{"compound": "trigonal LiMgIn", "space_group": "P3m1, trigonal", "method": "r2SCAN", "net spin moment [μ_B/atom]": 0.00}
{"compound": "tetragonal Hf2TiO6", "space_group": "P42/mnm, tetragonal", "method": "r2SCAN0", "net spin moment [μ_B/atom]": 0.00}
{"compound": "trigonal Li4MgAu", "space_group": "P3m1, trigonal", "method": "r2SCAN", "net spin moment [μ_B/atom]": 0.00}
{"compound": "rhombohedral CdZnTeSe", "space_group": "R3m, rhombohedral", "method": "r2SCAN+rVV10", "net spin moment [μ_B/atom]": 0.00}
{"compound": "triclinic Sr3Al2O6 (tristrontium aluminate)", "space_group": "P1, triclinic", "method": "HSE06", "net spin moment [μ_B/atom]": 0.00}
{"compound": "monoclinic Zn2NiTa2O8", "space_group": "C2/c, monoclinic", "method": "r2SCAN+U", "remark": "the magnetic order is undecided", "net spin moment [μ_B/atom]": 0.15}
{"compound": "orthorhombic Na2HgF6", "space_group": "Pnnm, orthorhombic", "method": "r2SCAN", "net spin moment [μ_B/atom]": 0.22}
{"compound": "Ca2Ge3O8", "space_group": "C2/m", "method": "r2SCAN+rVV10", "net spin moment [μ_B/atom]": 0.00}
{"compound": "rhombohedral Y2Rh3Al", "space_group": "R-3m, rhombohedral", "method": "r2SCAN", "net spin moment [μ_B/atom]": 0.00}
{"compound": "tetragonal Ag3Hg2In3Te8", "space_group": "P-4, tetragonal", "method": "r2SCAN+rVV10", "net spin moment [μ_B/atom]": 0.00}
{"compound": "cubic Tb3InC", "space_group": "Pm-3m, cubic", "method": "r2SCAN", "remark": "4f moments left out", "net spin moment [μ_B/atom]": 0.00}
{"compound": "rhombohedral Rh2Pd3", "space_group": "R-3m, rhombohedral", "method": "r2SCAN", "remark": "the magnetic order is undecided", "net spin moment [μ_B/atom]": 0.13}
{"compound": "monoclinic Ba3In2P4", "space_group": "C2/c, monoclinic", "method": "r2SCAN+rVV10", "net spin moment [μ_B/atom]": 0.00}
{"compound": "In5Se5Br", "space_group": "Pmn21", "method": "r2SCAN+rVV10", "net spin moment [μ_B/atom]": 0.00}
{"compound": "tetragonal Pb4InTe5", "space_group": "I4/mmm, tetragonal", "method": "r2SCAN", "net spin moment [μ_B/atom]": 0.00}
{"compound": "monoclinic dinitrogen tetroxide", "method": "rev-vdW-DF2", "net spin moment [μ_B/atom]": 0.00}